near-interface O vacancy in SiO2/Si3N4, 5.1 Å into the amorphous SiO2 from interface 1, at a site bonded to 2 Si / r2SCAN meta-GGA (remark: one site in one model; a metastable level in HSE06; includes a wider rearrangement of the stack; the same calculation in HSE06 missed its lab check) / (+1/0) charge transition level above the a-Si3N4 VBM 0.56 eV